DFT results

Q: What does r²SCAN give for an In atom (bonded to 5 O at 2.11 to 2.17 Å) in a-InGaZnO4 (low density, 5.53 g/cc) (defect-free, melt-quenched sample 4) (remark: such values missed their lab check, which had only other elements; a learned potential made the glass)?
A: The ¹¹⁵In C_Q is 181 MHz and the quadrupolar asymmetry parameter ηQ is 0.60.